At the transition-state theory on RPBE level, an isolated Ni adatom on 2 ML of pseudomorphic Ni on Ru(0001) (remark: not checked against measurements; it's partly embedded in the top layer; the added element's arrangement is assumed; the prefactor is assumed, and may be tenfold off; only a scale, as the barrier is under 3 kT) shows a rate per path of exchange with a surface atom (400 °C) of 1.3e+12 s⁻¹. At the transition-state theory on PBEsol with r2SCAN+rVV10's prefactor level, a Fe monomer on Ag(100) (remark: the same calculation in r2SCAN+rVV10 missed its lab check on barriers; the prefactor is assumed, and may be tenfold off) shows a rate per path of exchange with a surface atom (25 °C) of 16000 s⁻¹, a rate per path of exchange with a surface atom (100 °C) of 770000 s⁻¹, a rate per path of exchange with a surface atom (250 °C) of 6.6e+07 s⁻¹ and a rate per path of exchange with a surface atom (400 °C) of 7.7e+08 s⁻¹. At the transition-state theory on r2SCAN+rVV10 with PBEsol's prefactor level, a Mg monomer on Rh(110) (remark: this method missed its lab check on barriers; the slab's magnetism may be an artefact; the prefactor is assumed, and may be tenfold off) shows a rate per path of exchange with a surface atom (25 °C) of 1.9 s⁻¹, a rate per path of exchange with a surface atom (100 °C) of 530 s⁻¹, a rate per path of exchange with a surface atom (250 °C) of 320000 s⁻¹ and a rate per path of exchange with a surface atom (400 °C) of 1.1e+07 s⁻¹. At the transition-state theory on r2SCAN+rVV10 level, a Sn monomer on Cu(100) (remark: this method missed its lab check on barriers; the prefactor is assumed, and may be tenfold off) shows a rate per path of exchange with a surface atom (25 °C) of 0.0051 s⁻¹, a rate per path of exchange with a surface atom (100 °C) of 4.5 s⁻¹, a rate per path of exchange with a surface atom (250 °C) of 10000 s⁻¹ and a rate per path of exchange with a surface atom (400 °C) of 760000 s⁻¹. According to transition-state theory on PBEsol with r2SCAN+rVV10's prefactor, an isolated W adatom on Mo(110) with 25% Ag in the top layer (remark: not checked against measurements; the adatom is metastable, as it's lower once it enters or rearranges the surface; the added element's arrangement is assumed; the prefactor is assumed, and may be tenfold off) has a rate per path of exchange with a surface atom (25 °C) of 1.3e-18 s⁻¹, a rate per path of exchange with a surface atom (100 °C) of 1.6e-12 s⁻¹, a rate per path of exchange with a surface atom (250 °C) of 1.4e-05 s⁻¹ and a rate per path of exchange with a surface atom (400 °C) of 0.095 s⁻¹. According to transition-state theory on RPBE with r2SCAN+rVV10's prefactor, a single Zr adatom on Al(100) (remark: the same calculation in r2SCAN+rVV10 missed its lab check on barriers; the prefactor is assumed, and may be tenfold off) has a rate per path of exchange with a surface atom (25 °C) of 3.1e+09 s⁻¹, a rate per path of exchange with a surface atom (100 °C) of 1.3e+10 s⁻¹, a rate per path of exchange with a surface atom (250 °C) of 6.3e+10 s⁻¹ and a rate per path of exchange with a surface atom (400 °C) of 1.5e+11 s⁻¹. At the transition-state theory on PBEsol with r2SCAN+rVV10's prefactor level, an Au monomer on Nb(100) (remark: the same calculation in r2SCAN+rVV10 missed its lab check on barriers; the prefactor is assumed, and may be tenfold off) shows a rate per path of exchange with a surface atom (25 °C) of 8.8e-07 s⁻¹, a rate per path of exchange with a surface atom (100 °C) of 0.0040 s⁻¹, a rate per path of exchange with a surface atom (250 °C) of 59 s⁻¹ and a rate per path of exchange with a surface atom (400 °C) of 12000 s⁻¹. At the transition-state theory on PBEsol with r2SCAN+rVV10's prefactor level, one adsorbed V atom on an Au(111) substrate (remark: the same calculation in r2SCAN+rVV10 missed its lab check on barriers; the prefactor is assumed, and may be tenfold off) shows a rate per path of exchange with a surface atom (25 °C) of 190 s⁻¹, a rate per path of exchange with a surface atom (100 °C) of 20000 s⁻¹, a rate per path of exchange with a surface atom (250 °C) of 4.3e+06 s⁻¹ and a rate per path of exchange with a surface atom (400 °C) of 8.4e+07 s⁻¹.